Ga₂SiSe (I4̄2d, No. 122), ε_biax = -0.5% in the (100) plane
functional: r2SCAN+D3(BJ)
calculated band-gap energy: 1.38 eV

Mg₂SiGe₂ (Cm, No. 8)
functional: hybrid DFT (HSE06)
calculated band-gap energy: 0.00 eV